{"compound": "cubic Sc2O3", "space_group": "Ia-3", "system": "Be on Sc's site, on the 24d site with 6 O neighbours at a mean 2.12 Å", "method": "r²SCAN", "shortest Be–O bond length, q = +3 [Å]": 1.60, "Be dopant offset from the lattice site at q = +3 [Å]": 0.83, "shortest Be–O bond length, q = +2 [Å]": 1.62, "Be dopant offset from the lattice site at q = +2 [Å]": 0.72, "shortest Be–O bond length, q = +1 [Å]": 1.64, "Be dopant offset from the lattice site at q = +1 [Å]": 0.66}